First-principles data

r2SCAN + T-matrix and Boltzmann transport run on 3C-SiC (F-43m, #216), La dopant on a C site, 1E20 defects/cm3 of charge +3, La relaxes away from the ideal site, phonon scattering by carriers not included (remark: this method missed its lab check on dopants that give free carriers; the defect's scattering is probably a little low; may not be converged in the phonon mesh) finished: lattice thermal conductivity (LTC) at T = 200 K = 164 W/(m K), lattice thermal conductivity (LTC) at T = 400 K = 114 W/(m K), lattice thermal conductivity (LTC) at T = 600 K = 89.5 W/(m K)